DFT results

Mo2Ti2V, (0001) slab, slab thickness of about 14 Å, indexed in the ordered cell, Ti atoms nearest the surface replaced with Nb
functional: HSE06
electronic density of states near the Fermi level (within about 0.2 eV): 0.852 states/eV per atom

Sr6InAl [I4/mmm], (100) surface, 14.3 Å film
functional: PBEsol
remark: doubtful
electronic density of states near the Fermi level (within about 0.2 eV): 0.890 states/eV per atom

delta-Al3Ni2 (11-20) surface, t_film = 8.0 Å
functional: HSE06
remark: doubtful
electronic density of states near the Fermi level (within about 0.2 eV): 0.367 states/eV per atom

AuSn3Sb [P21/c], (001) surface, 17.8 Å film
functional: HSE06
remark: doubtful
electronic density of states near the Fermi level (within about 0.2 eV): 0.372 states/eV per atom

Ba2Cu3BiO6 [P4/mmm], (101) surface, 11.0 Å film
functional: r2SCAN+rVV10
electronic density of states near the Fermi level (within about 0.2 eV): 0.371 states/eV per atom

Nb10Ti (0 0 1) surface [C2/m], t_film = 18.5 Å
functional: HSE06
electronic density of states near the Fermi level (within about 0.2 eV): 1.113 states/eV per atom

Pd3AuZn4 [P4/mmm], (110) surface, 8.2 Å film
functional: HSE06
remark: doubtful
electronic density of states near the Fermi level (within about 0.2 eV): 0.360 states/eV per atom

CaGePt (1 0 0) surface [Imm2], t_film = 8.6 Å
functional: PBEsol
electronic density of states near the Fermi level (within about 0.2 eV): 0.431 states/eV per atom

B2La2N3Ni2Y (1 0 0) surface [I4/mmm], t_film = 5.5 Å
functional: r2SCAN
remark: doubtful
electronic density of states near the Fermi level (within about 0.2 eV): 0.475 states/eV per atom

PtSbSr (11-20) surface [P-6m2], t_film = 6.8 Å
functional: rev-vdW-DF2
electronic density of states near the Fermi level (within about 0.2 eV): 0.802 states/eV per atom

Rh3Pt [P63/mmc], (0001) surface, 8.8 Å film
functional: WC
electronic density of states near the Fermi level (within about 0.2 eV): 2.085 states/eV per atom

EuSn2Zn2 [P4/nmm]
functional: HISS
electronic density of states near the Fermi level (within about 0.2 eV): 0.134 states/eV per atom
spin polarization P close to the Fermi level: 3.54 %
maximum local spin moment: 7.009 Bohr magnetons